Simulation summary

Calculations on Zr₅N₂ (C2/c, monoclinic) with r2SCAN meta-GGA yield a bulk modulus B of 153 GPa.
With r2SCAN meta-GGA, we obtain for the (100) surface of tolovkite (IrSbS) (P213) a surface energy γ of 1.25 J/m².
With r2SCAN+rVV10, we obtain for Ba₃SnBr₂ (Immm, orthorhombic) a cell volume per atom of 40.5 Å³ per atom.
Calculations on Hf₂MoCr₃ (R3̄m, rhombohedral) with optB88-vdW yield a total magnetic moment per atom of 0.00 Bohr magnetons per atom.